Within PBEsol, Ti3ScN4 in Pm-3m is found to have a DOS near EF (about ±0.2 eV) of 0.384 states/eV per atom.
Within LDA, MoNb in Cmmm is found to have a DOS near EF (about ±0.2 eV) of 0.597 states/eV per atom, an average vF of 8.088 10⁵ m/s and an energy relative to the Cmm2 phase of -14.57 meV atom⁻¹.